Relaxed structures from a DFT study of these cases:
- N on O's site with added F near the interface of amorphous SiO2 on amorphous InGaZnO4
- N on O's site near the interface of amorphous SiO2 on amorphous InGaZnO4

They can include metastable forms and reference structures, such as a clean host or a free molecule. Learned potentials proposed many of the starting structures, and made any amorphous part.

A periodic cell (FGa20In20NO149Si35Zn20, charge -2), relaxed in HSE06:
246
Lattice="11 0 0 0 11 0 0 0 26.3236" pbc="T T T"
O 6.841 4.577 0.026
O 7.589 9.989 0.147
Si 9.276 10.081 0.085
O 9.718 0.564 0.341
O 6.687 1.921 0.408
O 4.604 3.796 0.545
O 1.517 7.533 0.536
Zn 8.82 2.159 0.625
Zn 0.422 5.833 0.613
Ga 6.247 0.18 0.715
O 2.139 2.543 0.719
O 2.14 10.522 0.793
In 5.368 5.828 0.957
O 9.526 6.085 1.041
O 6.691 7.436 1.115
O 9.945 9.069 1.179
Zn 2.95 3.917 2.01
In 8.635 7.611 2.005
Ga 0.858 8.738 1.982
In 1.869 1.04 2.202
O 8.999 3.264 2.174
O 1.005 4.774 2.208
O 6.026 10.804 2.461
O 4.278 5.44 2.682
Zn 4.586 9.438 2.813
Ga 10.621 3.667 2.894
O 2.584 8.496 2.885
O 10.829 7.532 3.143
O 0.697 10.329 3.088
O 5.944 2.921 3.154
O 0.388 2.06 3.287
O 3.454 10.953 3.337
O 3.095 2.538 3.414
Zn 7.812 2.585 3.521
O 8.119 8.589 3.75
Ga 5.532 4.577 3.834
Zn 3.553 7.02 3.765
Zn 0.693 5.947 3.947
In 4.985 1.262 3.96
O 6.996 5.687 4
Zn 7.36 10.355 3.951
O 8.517 0.897 4.231
O 5.054 8.19 4.226
Ga 2.152 9.913 4.206
O 10.247 4.603 4.5
In 10.597 0.683 4.642
O 2.309 6.18 4.929
Zn 6.764 7.458 4.938
In 9.894 8.216 4.913
Ga 2.551 2.251 5.175
O 5.964 10.877 5.188
O 1.749 0.603 5.37
O 7.262 3.197 5.513
O 4.694 4.655 5.456
In 8.315 5.027 5.542
O 2.593 9.027 5.736
O 10.746 9.88 5.668
O 4.28 1.986 5.879
O 8.548 7.05 6.009
Zn 4.943 9.317 5.959
O 1.797 3.624 6.12
O 10.11 1.927 6.301
Zn 10.851 3.745 6.337
Ga 3.059 5.018 6.276
O 0.071 7.076 6.263
In 7.961 1.41 6.404
Ga 1.772 7.599 6.613
Ga 5.524 3.516 6.734
O 6.225 8.034 6.866
O 8.232 10.461 6.921
O 9.439 4.763 7.341
In 2.009 10.536 7.266
O 2.806 6.363 7.452
Zn 10.081 10.079 7.505
O 4.222 10.204 7.55
Ga 4.523 1.001 7.624
O 6.136 1.853 7.624
O 6.573 4.84 7.585
Ga 9.827 6.759 7.724
Ga 7.568 8.952 7.723
O 3.921 3.915 7.867
O 2.768 1.325 8.089
O 1.643 8.682 8.269
O 0.355 0.129 8.434
Zn 10.387 1.784 8.38
O 9.326 8.529 8.38
O 8.467 2.208 8.469
Zn 5.945 6.656 8.467
Ga 2.42 3.031 8.569
Ga 7.963 4.068 8.605
O 0.6 3.353 8.72
F 8.072 6.53 8.697
O 0.193 6.309 8.957
O 4.485 7.674 9.325
O 6.925 9.407 9.396
Ga 6.769 1.512 9.518
In 2.421 6.937 9.453
O 5.037 0.721 9.701
Ga 10.801 4.717 9.712
In 4.801 9.614 9.655
Zn 4.789 4.199 9.841
O 6.577 3.368 9.91
Zn 1 9.584 9.982
O 8.978 4.596 10.113
O 3.114 2.938 10.307
N 3.557 5.561 10.583
O 6.389 6.288 10.578
In 8.595 9.197 10.607
O 2.932 10.094 10.749
O 10.368 10.26 10.784
O 7.721 0.831 10.957
In 3.245 1.074 11.076
Ga 8.017 5.831 11.188
O 1.465 7.986 11.164
O 9.927 2.432 11.421
O 0.593 4.922 11.37
Ga 4.806 6.658 11.421
Zn 2.487 4.335 11.561
O 9.143 7.243 11.56
In 7.888 2.818 11.733
Ga 10.66 0.792 11.799
O 1.367 1.424 12.057
O 4.759 8.427 12.09
O 5.843 2.527 12.404
In 0.258 6.825 12.389
O 7.56 9.334 12.469
Zn 10.706 3.744 12.634
O 7.678 4.702 12.623
In 2.747 8.869 12.739
Zn 7.943 0.226 12.973
O 3.735 1.141 13.133
O 4.636 5.664 13.216
O 9.968 10.945 13.341
Zn 8.561 7.948 13.433
O 2.5 4.118 13.516
O 2.24 6.808 13.467
Ga 5.842 9.175 13.457
O 6.053 0.081 13.588
Si 5.271 1.52 13.568
O 10.288 5.434 13.657
O 10.43 8.308 13.691
O 1.409 10.034 13.818
O 8.313 2.03 13.854
In 6.066 4.191 13.93
In 1.981 2.004 14.012
Si 3.166 5.565 13.961
Si 10.854 9.809 14.129
O 10.932 2.611 14.181
O 6.846 7.853 14.447
O 4.18 9.212 14.519
O 5.307 2.473 14.848
Si 9.48 2.446 14.897
Si 9.793 5.351 15.188
O 9.089 3.927 15.476
O 6.381 5.372 15.521
O 8.747 6.561 15.503
O 3.407 5.612 15.562
Si 7.117 6.753 15.64
O 10.345 9.954 15.677
O 2.192 1.98 15.99
O 0.089 5.515 16.138
Si 4.136 9.688 16.07
O 9.684 1.468 16.168
O 5.414 10.644 16.295
O 2.808 10.48 16.53
O 7.919 10.669 16.647
Si 9.509 10.938 16.636
Si 2.546 0.967 17.149
O 4.444 3.734 17.119
Si 3.631 5.107 17.07
O 6.738 7.399 17.078
O 4.315 8.46 17.096
Si 6.535 0.183 17.297
O 6.382 1.788 17.469
Si 0.607 5.439 17.642
O 2.143 4.943 17.724
Si 5.335 7.491 17.875
O 3.854 1.389 18.027
Si 5.013 2.509 17.97
O 4.509 6.115 17.994
O 10.044 10.707 18.142
O 1.36 0.918 18.249
O 0.519 6.944 18.259
O 10.631 4.484 18.52
O 6.389 10.561 18.789
Si 10.993 0.661 19.024
O 10.136 2.007 19.286
O 5.763 8.069 19.342
O 5.351 3.061 19.465
O 2.541 8.078 19.581
Si 1.099 7.348 19.693
Si 10.367 3.512 19.775
Si 5.826 9.591 19.925
O 4.29 9.906 20.348
O 3.116 4.015 20.493
O 0.114 8.361 20.48
O 0.318 10.987 20.45
O 1.295 6.005 20.555
O 0.655 3.488 20.742
Si 4.694 3.815 20.706
O 9.103 4.017 20.673
O 5.29 5.309 20.909
Si 3.283 8.761 20.852
Si 1.755 4.578 21.12
Si 0.581 9.673 21.323
O 6.671 9.781 21.28
O 4.002 7.586 21.71
O 2.138 9.487 21.729
O 4.934 2.962 22.055
Si 4.999 6.377 22.082
Si 8.791 3.941 22.257
O 6.438 6.979 22.435
O 7.516 3.001 22.531
O 1.89 4.788 22.708
O 10.79 9.792 22.703
O 8.868 8.026 22.828
Si 6.728 10.349 22.808
O 6.055 0.814 22.943
O 8.493 5.41 22.899
Si 6.091 2.414 23.029
O 10.115 3.437 23.028
O 8.313 10.59 23.095
Si 7.831 6.859 23.199
O 4.354 5.563 23.35
Si 9.403 9.451 23.408
Si 2.895 5.098 23.919
O 6.091 9.329 23.854
O 5.772 2.918 24.531
Si 10.521 3.49 24.599
O 0.695 2.41 24.838
O 2.929 3.727 24.782
O 2.364 6.385 24.758
O 7.577 6.881 24.805
O 9.661 9.386 24.989
O 2.949 0.97 25.076
O 2.808 9.12 25.081
O 10.847 4.985 25.178
Si 2.21 2.403 25.433
O 9.1 3.223 25.361
In 8.669 5.298 25.728
Si 2.73 7.626 25.744
In 6.195 8.45 25.661
Si 3.147 10.532 25.868
Si 5.919 3.242 26.111
O 4.283 7.331 26.231
O 4.755 10.365 26.279

A periodic cell (FGa20In20NO149Si35Zn20, charge -2), relaxed in HSE06:
246
Lattice="11 0 0 0 11 0 0 0 26.3236" pbc="T T T"
O 7.608 9.96 0.148
Si 9.295 10.052 0.079
O 9.743 0.534 0.326
O 6.715 1.891 0.382
O 4.638 3.759 0.52
O 1.532 7.503 0.499
Zn 8.843 2.132 0.586
Zn 0.434 5.799 0.581
Ga 6.264 0.156 0.691
O 2.165 2.51 0.677
O 2.167 10.495 0.762
In 5.384 5.787 0.932
O 9.531 6.049 0.971
O 6.664 7.422 1.09
O 9.968 9.035 1.163
In 8.622 7.573 1.905
Ga 0.899 8.68 1.944
Zn 2.953 3.877 1.985
O 9.003 3.239 2.137
In 1.889 1.006 2.168
O 1.021 4.725 2.162
O 6.024 10.763 2.433
O 4.276 5.391 2.652
Zn 4.588 9.378 2.744
Ga 10.646 3.607 2.832
O 2.668 8.453 2.826
O 5.946 2.845 3.13
O 10.91 7.453 3.076
O 0.723 10.245 3.063
O 0.356 1.973 3.204
O 3.487 10.915 3.308
O 3.062 2.494 3.382
Zn 7.821 2.539 3.475
O 8.146 8.575 3.629
Ga 5.527 4.506 3.788
Zn 3.615 6.986 3.753
Zn 7.386 10.316 3.846
O 6.981 5.627 3.857
Zn 0.758 5.882 3.931
In 5.003 1.199 3.962
O 8.528 0.858 4.206
O 5.101 8.19 4.231
Ga 2.193 9.875 4.155
O 10.303 4.53 4.444
In 10.61 0.624 4.617
Zn 6.797 7.406 4.842
In 9.921 8.165 4.782
O 2.381 6.132 4.913
Ga 2.523 2.188 5.157
O 6.099 10.867 5.201
O 1.709 0.531 5.316
O 4.732 4.607 5.44
In 8.384 4.98 5.352
O 7.306 3.203 5.482
O 2.589 8.991 5.678
O 10.588 9.834 5.668
O 4.244 1.908 5.804
O 8.537 6.978 5.769
O 1.783 3.611 6.048
Zn 5.013 9.312 5.958
O 0.159 6.996 6.095
In 7.944 1.317 6.334
O 10.11 1.874 6.267
Zn 10.851 3.675 6.318
Ga 3.091 4.942 6.288
Ga 1.867 7.517 6.526
Ga 5.605 3.568 6.728
O 6.221 7.966 6.903
O 9.436 4.814 7.247
In 1.984 10.453 7.246
O 8.207 10.502 7.282
O 2.992 6.374 7.407
O 6.133 1.889 7.473
Zn 10.053 9.817 7.55
O 4.198 10.186 7.489
Ga 4.467 1.01 7.555
O 6.582 4.941 7.627
Ga 10.046 6.618 7.551
O 3.911 3.825 7.85
Ga 7.521 8.88 7.809
O 2.661 1.314 7.909
O 9.203 8.131 8.197
O 1.553 8.587 8.171
Zn 10.358 1.666 8.318
O 8.471 2.277 8.373
Zn 5.695 6.688 8.415
O 0.284 10.976 8.425
Ga 2.406 2.934 8.632
Ga 7.948 4.07 8.574
O 0.568 3.253 8.744
O 0.358 6.151 8.809
Ga 6.715 1.577 9.32
In 2.359 6.934 9.42
O 4.387 7.758 9.436
O 4.972 0.83 9.452
O 6.868 9.25 9.492
Ga 10.811 4.668 9.702
In 4.757 9.722 9.734
Zn 4.76 4.138 9.825
O 6.571 3.368 9.889
O 8.963 4.849 9.918
Zn 0.93 9.646 10.016
O 3.11 2.843 10.353
O 6.397 6.289 10.403
N 3.523 5.513 10.504
O 7.673 0.848 10.688
O 2.78 10.145 10.689
In 8.319 9.868 10.79
O 10.312 10.386 10.877
O 1.37 7.977 11.126
Ga 7.972 5.848 11.197
In 3.326 1.026 11.281
Ga 4.781 6.659 11.283
O 0.525 4.921 11.375
O 9.821 2.46 11.522
Zn 2.443 4.324 11.539
O 9.063 7.222 11.674
F 5.144 10.621 11.709
In 7.768 2.661 11.786
Ga 10.671 0.87 11.941
O 1.369 1.491 12.166
O 4.685 8.251 12.202
O 5.802 2.422 12.446
In 0.136 6.864 12.385
O 7.614 4.624 12.535
Zn 10.602 3.811 12.69
In 2.706 8.8 12.722
O 7.557 9.589 12.681
O 4.579 5.604 13.155
O 3.701 1.188 13.35
Zn 8.487 7.999 13.397
Ga 5.738 9.334 13.389
O 9.985 0.002 13.494
O 2.429 4.138 13.501
O 2.179 6.794 13.451
Si 5.253 1.556 13.729
O 10.215 5.473 13.706
Zn 7.999 0.206 13.798
O 10.367 8.34 13.755
O 1.404 9.985 13.813
In 6.043 4.274 13.92
Si 3.132 5.568 13.936
O 6.077 0.178 14.02
O 8.307 2.117 14.033
In 1.958 2.116 14.117
Si 10.871 9.803 14.207
O 10.909 2.704 14.254
O 6.789 7.904 14.395
O 4.137 9.305 14.51
O 5.293 2.631 14.905
Si 9.503 2.556 15.041
Si 9.766 5.459 15.251
O 6.377 5.443 15.511
O 3.399 5.601 15.537
O 9.113 4.024 15.628
O 8.71 6.655 15.555
Si 7.072 6.848 15.61
O 10.412 9.992 15.775
O 2.121 2.06 16.105
Si 4.079 9.701 16.077
O 0.091 5.664 16.151
O 9.745 1.526 16.268
O 2.781 10.549 16.528
O 5.391 10.549 16.467
O 7.941 10.742 16.57
Si 9.547 10.984 16.701
O 6.653 7.516 17.028
O 4.153 8.412 17.047
O 4.419 3.744 17.145
Si 3.621 5.121 17.055
Si 2.52 1.004 17.211
Si 6.562 0.182 17.323
O 6.364 1.784 17.451
Si 0.614 5.525 17.647
O 2.132 4.983 17.714
Si 5.254 7.535 17.832
Si 5.011 2.521 17.976
O 4.507 6.12 17.981
O 3.843 1.411 18.075
O 9.99 10.745 18.231
O 1.352 0.885 18.328
O 0.567 7.019 18.29
O 10.618 4.568 18.505
O 6.545 10.593 18.837
Si 10.969 0.7 19.092
O 10.136 2.071 19.29
O 5.703 8.127 19.291
O 5.401 3.081 19.457
O 2.604 8.16 19.598
Si 1.174 7.409 19.714
Si 10.365 3.586 19.753
Si 5.882 9.618 19.918
O 4.362 9.992 20.369
O 0.266 0.047 20.535
O 3.136 3.989 20.457
O 0.185 8.407 20.514
O 1.4 6.058 20.556
O 0.661 3.556 20.704
Si 4.717 3.833 20.685
O 9.111 4.09 20.666
O 5.265 5.347 20.881
Si 3.346 8.848 20.866
Si 1.798 4.6 21.088
O 6.734 9.721 21.277
Si 0.624 9.723 21.362
O 4.052 7.66 21.728
O 2.197 9.589 21.729
O 4.965 2.987 22.037
Si 5.014 6.41 22.067
Si 8.817 3.947 22.247
O 6.477 6.962 22.408
O 7.545 3 22.502
O 1.928 4.765 22.681
O 8.906 8.011 22.811
O 10.851 9.773 22.757
Si 6.773 10.335 22.784
O 6.097 0.804 22.87
Si 6.121 2.402 22.989
O 10.146 3.416 22.987
O 8.521 5.393 22.957
O 8.356 10.578 23.086
Si 7.856 6.86 23.195
O 4.375 5.585 23.332
Si 9.438 9.432 23.408
O 6.12 9.336 23.84
Si 2.924 5.083 23.892
O 5.801 2.874 24.502
Si 10.559 3.453 24.558
O 2.368 6.361 24.727
O 0.737 2.377 24.785
O 2.969 3.708 24.751
O 7.589 6.893 24.797
O 2.986 0.942 25.04
O 2.83 9.094 25.05
O 9.666 9.345 24.989
O 10.88 4.945 25.143
O 9.136 3.178 25.316
Si 2.247 2.378 25.393
In 8.691 5.259 25.647
In 6.189 8.435 25.636
Si 2.746 7.598 25.711
Si 3.171 10.506 25.835
Si 5.949 3.212 26.077
O 4.294 7.293 26.197
O 6.867 4.551 26.299
O 4.778 10.331 26.254

A periodic cell (FGa20In20NO149Si35Zn20, charge +5, net moment 1 μB), relaxed in HSE06:
246
Lattice="11 0 0 0 11 0 0 0 26.3236" pbc="T T T"
O 4.691 10.297 0.03
Si 9.307 10.186 0.119
O 7.649 10.137 0.235
O 6.668 1.927 0.519
Zn 0.338 5.792 0.514
O 1.538 7.457 0.504
Zn 8.741 2.177 0.618
Ga 6.173 0.188 0.749
O 9.902 0.605 0.668
O 4.554 3.708 0.664
O 1.922 10.326 0.708
O 2.01 2.398 0.795
In 5.278 5.809 0.873
O 9.404 6.103 0.905
O 9.954 9.053 1.1
O 6.363 7.72 1.223
In 0.858 0.824 1.647
In 8.467 7.637 1.735
Ga 0.811 8.714 1.736
Zn 2.848 3.753 2.051
O 0.938 4.712 2.083
O 9.01 3.279 2.173
Zn 5.159 8.919 2.465
O 5.961 10.747 2.522
O 4.344 5.526 2.683
O 3.165 8.691 2.656
Ga 10.655 3.602 2.875
O 0.011 7.507 2.988
O 0.737 10.134 3.069
O 0.369 1.954 3.309
O 5.818 2.823 3.259
Zn 7.714 2.609 3.374
O 8.165 8.571 3.526
O 3.127 0.646 3.614
Zn 0.77 5.899 3.711
Zn 3.72 7.119 3.687
Ga 5.505 4.56 3.792
O 7.036 5.607 3.815
Ga 2.445 9.935 3.819
Zn 7.517 10.335 3.778
O 2.785 3.559 4.026
O 8.48 0.985 4.126
In 5.092 1.079 4.08
O 5.242 8.213 4.362
O 10.43 4.488 4.513
In 10.011 8.296 4.623
In 10.507 0.788 4.839
O 2.329 6.342 4.766
Zn 6.922 7.412 4.806
Ga 2.51 1.992 4.923
In 8.486 4.971 5.176
O 6.27 10.845 5.295
O 4.815 4.719 5.504
O 2.58 9.226 5.535
O 7.287 3.241 5.577
Ga 2.964 4.803 5.589
O 8.651 7.005 5.713
O 9.835 10.031 5.658
O 1.369 0.869 5.782
O 4.126 1.813 5.913
Zn 5.003 9.372 6.003
O 0.22 7.354 6.075
In 7.749 1.191 6.197
Ga 2.026 7.606 6.347
Zn 10.795 3.556 6.546
O 1.789 3.707 6.51
O 9.745 1.842 6.604
Ga 5.723 3.594 6.704
O 9.365 4.877 7.129
O 6.093 8.069 7.068
O 3.198 6.382 7.195
Ga 9.949 6.786 7.333
In 1.994 10.556 7.271
O 6.117 1.88 7.547
Zn 9.91 9.952 7.575
O 4.125 10.293 7.59
Ga 4.422 1.137 7.715
O 6.493 4.992 7.706
Zn 5.129 6.479 7.785
F 4.117 3.735 7.853
O 7.843 10.739 7.875
O 1.823 8.621 8.13
Ga 7.393 8.839 8.062
O 9.128 8.26 8.194
Ga 2.183 3.357 8.307
Ga 8.045 4.304 8.369
O 0.276 10.919 8.479
O 2.815 1.603 8.647
O 0.227 6.349 8.634
Zn 10.227 1.609 8.722
O 0.248 3.256 8.658
Ga 6.987 0.935 9.094
O 8.108 2.56 9.062
In 2.272 6.794 9.177
O 2.172 4.726 9.579
Ga 10.895 4.838 9.575
O 5.221 0.535 9.662
O 8.974 5.124 9.715
O 4.38 7.248 9.673
O 6.837 8.938 9.819
In 4.721 9.439 9.762
Zn 1.044 9.405 9.886
O 5.78 3.491 10.027
N 4.806 4.034 10.472
O 2.899 10.101 10.708
O 7.869 0.521 10.783
In 3.268 1.133 10.762
O 9.825 1.746 10.849
O 3.883 3.248 10.89
O 1.626 7.788 11.047
In 8.543 9.343 10.997
O 10.533 9.951 10.977
In 7.871 2.599 11.235
Ga 8.341 5.806 11.281
O 0.266 4.979 11.396
Ga 5.002 6.828 11.393
Zn 2.13 4.218 11.454
O 6.57 5.978 11.551
O 9.182 7.344 11.742
Ga 10.9 0.566 11.803
O 1.396 1.683 11.814
O 4.841 8.598 11.999
O 8.449 4.233 12.285
In 0.273 6.957 12.426
O 6.17 2.712 12.518
In 2.776 8.938 12.702
O 3.784 1.344 12.823
Zn 10.331 3.98 12.759
O 4.334 5.747 12.81
O 7.718 9.434 12.928
Zn 6.086 4.667 12.968
O 10.017 0.094 13.401
O 6.08 0.213 13.395
Si 5.278 1.625 13.395
O 2.319 4.242 13.392
Ga 5.867 9.263 13.465
O 2.168 6.967 13.552
O 1.413 10.247 13.62
Zn 8.035 0.254 13.656
Zn 8.637 7.893 13.716
O 10.279 5.645 13.808
O 10.514 8.424 13.785
In 2.031 2.104 13.868
Si 3.06 5.64 13.863
O 10.842 2.668 14.048
Si 10.923 9.929 14.175
O 6.597 7.686 14.36
O 4.203 9.396 14.416
O 8.224 2.004 14.553
O 5.102 2.337 14.811
O 6.547 5.071 14.875
Si 9.672 2.514 15.146
Si 9.8 5.504 15.322
O 3.538 5.551 15.413
Si 6.938 6.556 15.449
O 8.595 6.604 15.486
In 6.754 3.156 15.595
O 9.16 4.011 15.657
O 10.469 10.094 15.726
O 2.155 2.026 15.844
Si 4.197 9.795 16.005
O 5.552 10.681 16.226
O 0.042 5.715 16.268
O 10.049 1.582 16.386
O 2.882 10.586 16.466
O 8.056 10.914 16.617
Si 9.683 0.04 16.768
O 6.444 6.836 16.933
O 4.383 8.496 16.914
Si 3.579 5.108 16.981
Si 2.507 1.061 17.062
O 4.675 3.872 17.079
Si 6.616 0.236 17.282
O 6.389 1.926 17.37
O 2.103 4.739 17.523
Si 0.64 5.43 17.728
Si 5.207 7.446 17.802
O 3.822 1.522 17.931
Si 4.97 2.602 18.047
O 4.191 6.209 17.991
O 1.334 1.018 18.16
O 10.101 10.708 18.268
O 0.737 6.903 18.36
O 10.623 4.497 18.566
O 6.421 10.692 18.765
Si 0.06 0.73 19.1
O 5.847 8.137 19.122
O 10.122 2.031 19.352
O 5.367 3.078 19.516
O 2.68 8.05 19.693
Si 10.341 3.544 19.848
Si 1.227 7.354 19.815
Si 5.888 9.606 19.856
O 4.374 9.912 20.319
O 3.108 4.015 20.413
O 0.512 0.071 20.481
O 0.238 8.427 20.503
O 9.087 4.103 20.743
O 1.344 6.023 20.715
O 0.647 3.493 20.772
Si 4.664 3.85 20.756
O 5.254 5.344 20.944
Si 3.386 8.8 20.94
Si 1.778 4.544 21.15
O 6.759 9.739 21.196
Si 0.703 9.736 21.353
O 4.125 7.664 21.831
O 2.25 9.547 21.799
O 4.864 3.009 22.111
Si 5.037 6.384 22.161
Si 8.77 3.994 22.327
O 6.507 6.936 22.488
O 7.436 3.147 22.604
O 1.975 4.582 22.738
O 10.855 9.851 22.698
Si 6.778 10.396 22.696
O 6.082 0.85 22.787
Si 6.05 2.429 23.037
O 10.085 3.38 23.032
O 8.92 8.084 23.002
O 8.352 10.662 22.989
O 8.554 5.438 23.147
Si 7.859 6.929 23.319
O 4.376 5.553 23.423
Si 9.457 9.575 23.392
O 6.127 9.425 23.793
Si 2.915 5.026 23.942
O 5.705 2.779 24.595
Si 10.504 3.398 24.589
O 2.272 6.323 24.693
O 0.678 2.328 24.876
O 2.919 3.71 24.917
O 7.503 6.977 24.924
O 2.815 9.064 25.032
O 9.731 9.737 24.975
O 2.923 0.919 25.172
O 10.796 4.893 25.174
O 9.067 3.109 25.341
Si 2.188 2.365 25.481
In 6.02 8.493 25.536
In 8.61 5.212 25.58
Si 2.695 7.554 25.643
Si 3.077 10.449 25.873
Si 5.844 3.199 26.145
O 4.26 7.241 26.072
O 6.751 4.574 26.312

A periodic cell (Ga20In20NO149Si35Zn20, charge +7), relaxed in HSE06:
245
Lattice="11 0 0 0 11 0 0 0 26.3236" pbc="T T T"
O 6.696 4.527 0.008
O 4.587 10.378 0.006
Zn 8.803 1.936 0.136
Si 9.385 10.016 0.127
O 10.045 0.49 0.338
Zn 0.441 5.846 0.348
O 6.712 1.869 0.372
O 7.777 10.066 0.445
Ga 6.232 0.077 0.495
O 1.749 2.408 0.491
O 4.539 3.614 0.647
O 1.527 7.527 0.598
In 5.19 5.775 0.839
O 6.545 7.396 0.835
O 2.217 10.527 0.849
O 9.585 6.092 1.136
O 10.038 9.002 1.23
In 0.758 0.875 1.487
O 9.075 3.34 1.53
Zn 2.776 3.531 1.742
In 8.408 7.632 1.669
O 1.018 4.731 1.99
Ga 0.83 8.635 2.028
Zn 3.95 10.015 2.016
O 5.79 10.979 2.288
Ga 10.537 3.702 2.551
Zn 7.844 2.496 2.719
O 4.303 5.681 2.689
O 2.649 8.667 2.854
O 0.349 2.137 3.092
O 0.602 10.35 3.062
O 8.684 0.882 3.253
Zn 7.428 10.464 3.32
O 3.313 2.62 3.359
O 10.997 7.652 3.43
Zn 0.644 5.855 3.538
O 7.862 8.553 3.47
O 6.283 3.07 3.603
Zn 3.608 7.211 3.707
In 5.044 1.447 3.798
Ga 5.398 4.681 3.78
O 6.933 5.702 3.859
O 3.791 10.765 3.895
Ga 2.106 10.124 4.148
O 10.079 4.591 4.205
In 10.418 0.751 4.423
Zn 6.672 7.434 4.715
In 9.546 8.339 4.748
O 2.155 6.193 4.774
O 6.492 0.203 4.992
Ga 2.492 2.264 4.967
O 4.892 8.023 5.133
Zn 5.021 9.991 5.246
O 1.52 0.693 5.303
In 8.199 4.972 5.315
O 4.598 4.687 5.428
O 2.096 9.109 5.685
O 9.41 10.218 5.651
O 4.137 1.938 5.875
O 1.657 3.667 5.857
Zn 10.731 3.698 5.917
O 8.316 7.019 5.878
Ga 1.483 7.444 5.935
O 9.705 2.012 5.956
Ga 2.941 5.016 6.18
In 7.923 0.835 6.377
O 10.791 7.713 6.433
Ga 5.191 3.34 6.689
O 6.926 4.071 6.794
Zn 3.978 8.248 6.934
O 4.115 10.207 7.007
O 9.434 4.784 7.098
O 2.715 6.702 7.219
In 1.918 10.641 7.221
O 6.024 1.735 7.541
Ga 9.675 6.619 7.491
Zn 9.966 9.599 7.503
O 3.699 4.07 7.719
Ga 4.53 0.753 7.845
O 0.076 0.014 7.978
O 7.415 10.537 8.047
Zn 10.441 1.767 8.084
O 8.54 2.013 8.311
Ga 7.922 3.792 8.36
O 8.998 8.127 8.37
O 2.83 1.25 8.53
O 5.517 8.069 8.452
O 2.048 9.076 8.627
Ga 2.532 3.086 8.7
O 0.139 6.13 8.684
O 6.307 6.067 8.666
O 0.676 3.223 8.758
Ga 7.41 8.869 8.752
N 5.407 6.809 8.905
Ga 6.988 1.109 9.181
In 1.852 7.13 9.163
O 4.39 6.543 9.521
Ga 10.744 4.586 9.631
O 5.113 0.473 9.705
O 6.731 3.089 9.772
O 8.875 4.77 9.769
Zn 1.274 9.641 10.329
O 3.408 3.262 10.439
O 7.095 8.914 10.546
O 10.595 10.421 10.742
O 7.764 0.583 10.819
In 3.266 1.135 10.934
Zn 5.298 3.931 10.881
In 5.197 9.735 10.856
O 1.549 7.804 11.099
O 10.012 2.487 11.267
O 0.533 4.915 11.274
O 6.346 5.642 11.293
O 3.109 10.08 11.267
In 7.98 2.531 11.416
Ga 8.186 5.62 11.356
In 8.711 9.886 11.602
Ga 10.852 0.954 11.775
Zn 2.042 3.777 11.762
O 1.508 1.736 11.906
O 9.086 7.114 11.885
O 6.022 2.577 12.402
In 0.297 6.803 12.405
O 4.878 8.229 12.354
O 8.281 4.217 12.639
Ga 5.512 6.504 12.643
Zn 10.367 3.828 12.701
O 5.628 10.802 12.673
O 3.757 1.538 13.048
O 4.291 5.279 13.02
In 2.803 8.838 13.097
Si 5.33 1.309 13.229
O 10.002 10.964 13.168
O 2.222 6.847 13.571
O 10.589 8.428 13.606
O 2.182 4.119 13.666
Ga 5.873 9.131 13.749
O 7.691 9.535 13.654
O 10.467 5.472 13.759
Zn 8.741 7.788 13.755
O 1.471 10.269 13.854
Si 3.018 5.472 14.032
O 0.019 2.521 14.085
O 6.502 7.202 14.131
Si 10.909 9.933 14.103
In 2.055 1.994 14.197
O 8.519 1.935 14.34
In 7.015 3.373 14.328
Zn 7.661 0.228 14.698
O 6.012 1.469 14.67
O 4.301 9.274 14.716
Si 9.835 2.45 15.166
Si 9.947 5.431 15.271
O 8.652 6.491 15.323
O 6.47 4.905 15.414
Si 6.995 6.384 15.525
O 9.349 3.953 15.597
O 3.514 5.607 15.554
O 10.304 10.037 15.608
O 2.248 2.002 16.153
O 0.147 5.823 16.209
Si 4.26 9.696 16.326
O 10.159 1.496 16.395
O 5.675 10.477 16.502
O 2.966 10.559 16.627
O 8.085 10.963 16.676
O 6.596 7.212 16.818
Si 9.743 10.979 16.794
O 4.477 3.662 17.031
Si 3.667 5.058 17.084
O 4.305 8.403 17.244
Si 2.63 0.998 17.337
Si 6.67 0.238 17.537
O 6.409 1.829 17.589
O 2.17 4.949 17.685
Si 0.666 5.543 17.716
Si 5.378 7.4 17.914
O 4.582 6.013 18.029
Si 5.044 2.592 18.101
O 3.939 1.425 18.194
O 10.204 10.582 18.254
O 1.466 0.825 18.412
O 10.646 4.496 18.393
O 0.603 7.009 18.373
O 6.687 10.56 18.978
O 10.177 1.984 19.148
Si 0.067 0.648 19.163
O 6.02 8.026 19.264
O 5.359 3.325 19.496
Si 10.37 3.499 19.639
O 2.628 7.994 19.739
Si 1.123 7.404 19.837
Si 5.99 9.501 19.997
O 4.428 9.835 20.237
O 9.016 3.93 20.413
O 3.13 4.306 20.523
O 0.195 8.513 20.538
O 0.671 3.495 20.595
O 0.283 0.125 20.654
O 1.129 6.062 20.716
Si 4.685 4.014 20.783
Si 3.365 8.828 20.909
Si 1.675 4.616 21.129
O 5.384 5.454 21.132
O 6.687 9.599 21.446
Si 0.67 9.777 21.436
O 2.26 9.665 21.731
O 4.099 7.751 21.889
Si 8.667 4.037 21.976
O 4.829 3.039 22.061
O 8.343 5.579 22.33
Si 4.954 6.464 22.306
O 7.417 3.145 22.454
O 1.742 4.655 22.743
O 6.106 0.872 22.763
O 10.022 3.668 22.776
O 8.8 8.115 22.841
O 10.912 9.755 22.848
Si 6.829 10.438 22.84
Si 6.041 2.462 22.946
O 6.284 7.06 23.069
O 8.425 10.687 23.07
Si 7.933 6.822 23.203
O 4.162 5.608 23.45
Si 9.449 9.489 23.408
Si 2.715 5.067 23.93
O 6.25 9.707 24.171
Si 10.404 3.476 24.312
O 0.567 2.357 24.477
O 5.686 2.819 24.511
O 2.822 3.714 24.835
O 2.095 6.326 24.797
O 7.946 6.662 24.827
O 2.768 0.907 24.936
O 8.962 3.088 25.007
O 2.662 9.1 25.042
O 9.629 9.373 25.018
Si 2.012 2.351 25.199
O 10.718 4.841 25.165
In 6.169 8.018 25.203
Si 2.623 7.594 25.673
Si 3.043 10.527 25.742
In 8.675 5.016 25.957
O 4.199 7.24 26.012
Si 5.833 3.156 26.068
